Simulation summary

gaseous RhCp(NCMe), name: (acetonitrile)(cyclopentadienyl)rhodium by ωB97M-V//ωB97X-D3(BJ) -> Rh 4d share of the orbital emptied by vertical ionization 32 %, N 2p share of the orbital emptied by vertical ionization 28 %